- CuAlTe2(110) (I-42d) on an AlInAs2(100) (P-4m2) [zincblende (110)] substrate, lattice match 3: r2SCAN+rVV10 with dielectric-dependent hybrid r2SCAN band edges (remark: this method missed its lab check) ΔEv (CuAlTe2 relative to AlInAs2) 0.18 eV, ΔEc (CuAlTe2 relative to AlInAs2) 0.83 eV
- K0.5Na0.5Ta0.25Nb0.75O3–LaScO3 heterointerface, (001) orientation, at the in-plane lattice constant of Ba0.5Ca0.5SnO3: a dielectric-dependent hybrid + SOC (remark: this method failed a lab check: barrier for electrons) ΔEc (LaScO3 relative to K0.5Na0.5Ta0.25Nb0.75O3) 2.977 eV
- TiSe2(0001) (P-3m1)/ZrSiS(001) (P4/nmm): r2SCAN+rVV10 work of interfacial separation 0.32 J/m^2, shortest film–substrate distance 3.42 Å, Φ(TiSe2) − Φ(ZrSiS) 0.61 eV
- NbIr(100) (P4/mmm)/BiOF(001) (P4/nmm): r2SCAN+rVV10 shortest film–substrate distance 2.12 Å, interfacial dipole energy -1.45 eV
- Ag(111) on Ta3N5(110): r2SCAN+rVV10 (remark: this method failed its lab check) work of separation (WoS) 1.02 J/m^2, adhesion energy Wad (capped at twice the metal's surface energy) 1.02 J/m^2, contact angle θ 100 degrees
- β-Ga0.5Al1.5O3–β-Ga0.75Al1.25O3 heterointerface, (010) orientation, at the in-plane lattice constant of β-Ga0.5Al1.5O3: a dielectric-dependent hybrid + SOC ΔEc (β-Ga0.75Al1.25O3 relative to β-Ga0.5Al1.5O3) -0.184 eV, calculated band gap Eg of β-Ga0.5Al1.5O3 7.064 eV, calculated band gap Eg of β-Ga0.75Al1.25O3 6.810 eV
- Au(001) on Si2N2O(010) (sinoite structure): r2SCAN+rVV10 (remark: this method failed its lab check) work of separation (WoS) 1.27 J/m^2, adhesion energy Wad (capped at twice the metal's surface energy) 1.27 J/m^2, contact angle θ 95 degrees
- LuSi on Ge(111): r²SCAN interfacial energy 0.52 J/m^2
- amorphous SiO2/largely crystalline HfO2 carrying 3.6×10¹⁴ cations/cm² of Nb oxide as a layer: r²SCAN (remark: a learned potential made the glass; this method failed its lab check) change in threshold voltage -0.245 V, increase in stack thickness 1.720 Å, energy per cation relative to the crystalline oxide 0.014 eV
- amorphous B0.6Ba0.4O1.3 on GaN: r2SCAN with hybrid band edges (remark: a learned potential made the glass) valence-edge offset (barrier for holes) 1.305 eV
- KI(110) (Fm-3m)/PtAs2(110) (Pa-3): r2SCAN+rVV10 work of interfacial separation 0.43 J/m^2, shortest film–substrate distance 2.82 Å, interfacial dipole energy -1.21 eV
- RhSn2 on AlGaN2(000-1): r2SCAN with HSE06 band edges (remark: this method failed its lab check) electron Schottky barrier 2.84 eV, hole Schottky barrier 1.34 eV
- ScAs on 6H-SiC(000-1): r²SCAN interfacial energy 2.09 J/m^2
- β-Ga1.25Al0.75O3–β-Ga2O3 heterointerface, (−201) orientation, at the in-plane lattice constant of β-Al0.5Ga1.5O3: a dielectric-dependent hybrid + SOC ΔEc (β-Ga2O3 relative to β-Ga1.25Al0.75O3) -0.592 eV, calculated band gap Eg of β-Ga1.25Al0.75O3 5.886 eV, calculated band gap Eg of β-Ga2O3 5.163 eV
- CuGaS2(110) (I-42d)/AlP(110) (F-43m): r2SCAN+rVV10 work of separation (WoS) 1.83 J/m^2, shortest cross-interface distance d_min 2.25 Å, dipole at the interface 0.03 eV
- MoNi4 on Ga2AsSb(001): r2SCAN with HSE06 band edges (remark: this method failed its lab check) electron Schottky barrier 0.22 eV, hole Schottky barrier 0.19 eV